According to hybrid DFT (HSE06), a Hf–O defect pair (Hf(Al)–O(i)) in α-Al2O3 (space group No. 167) (charge +2, spin 1/2, about C1 symmetry, nucleus: O with 4 Al at 1.89 to 1.95 Å, 2.27 Å from the atom with the most spin) has a p-projected spin magnetization within the atom's PAW sphere of 0.037 electrons.
At the hybrid DFT (HSE06) level, Zr on Al's site next to a vacancy of Al in wurtzite AlN (space group P63mc) (charge 0, spin 1, about Cs symmetry, nucleus: N with 2 Al at 1.81 Å and 1 Zr at 1.95 Å, 3.31 Å from the atom with the most spin) shows a p-projected spin magnetization within the atom's PAW sphere of 0.028 electrons.
At the hybrid DFT (HSE06) level, Lu on Hf's site next to Zr on Hf's site in monoclinic HfO2 (space group P21/c) (charge 0, spin 1/2, about C1 symmetry, nucleus: O with 2 Hf at 2.11 to 2.21 Å and 1 Lu at 2.25 Å, with the most spin) shows a p-projected spin magnetization within the atom's PAW sphere of 0.642 electrons.
According to hybrid DFT (HSE06), an Al–H defect pair (Al(Hf)–H(i)) in ordered Hf0.5Zr0.5O2 (space group No. 7) (polar orthorhombic phase, Hf and Zr in alternate (001) planes, charge +1, spin 1/2, about C1 symmetry, nucleus: O with 2 Zr at 2.13 to 2.33 Å and 2 Hf at 2.17 to 2.22 Å, 2.75 Å from the atom with the most spin) (remark: a lower, rearranged state exists) has a p-projected spin magnetization within the atom's PAW sphere of 0.019 electrons.